DFT results

h-boron nitride in P6_3/mmc, #194, Al dopant on a B site next to an Al dopant on a B site, at the measured lattice, charge +1, spin 1/2, about C2 symmetry, nucleus: B with 3 N at 1.43 to 1.47 Å, 3.89 Å from the atom with the most spin, mean of 2 alike; DFT-HSE06; e²qQ/h for ¹¹B: 3.69 MHz; nuclear quadrupole coupling asymmetry η: 0.04; local spin population from Voronoi analysis: 0.005 electrons; Ns↑ − Ns↓ in the atom's PAW sphere: 0.001 electrons; l = 1 component of the spin population in the atom's PAW sphere: 0.003 electrons